Formula; Space group; Case; Method; E_form [eV]
La2O3; P6/mmm; neutral La vacancy, under +2% of biaxial strain in the (0001) plane, 30-atom cell, La-rich; PET-OMat-S (machine-learned potential); 10.1
ScSi2TaO8; #119; neutral vacant Si site (Va_Si) (site 1 of 2), 36-atom cell, μi = μi(pure element); GGA-PBE; 11.5